Crystal	Symmetry	Theory	Debye temperature derived from elastic moduli [K]
orthorhombic Ca4MgTeS4	Immm, No. 71	r²SCAN	401.3
monoclinic cadmium tin oxide CdSnO3	P2_1/m, No. 11	PBEsol	308.7
orthorhombic Ta-Pt compound TaPt	Pmma, No. 51	PBEsol	342.1
tetragonal cesium copper gold chloride Cs2CuAuCl6	I4/mmm, No. 139	PBEsol	157.8
Ga3SiCN3	Pm	PET-OMat-S (machine-learned potential)	715.5
monoclinic Pb4SSeTe2	Cm, No. 8	PBEsol	194.0
Ti2NbIn	Cmcm	PBEsol	351.9
monoclinic Sn2GeSi	P2_1/m, No. 11	SevenNet-0+D3(BJ) (machine-learned potential)	173.6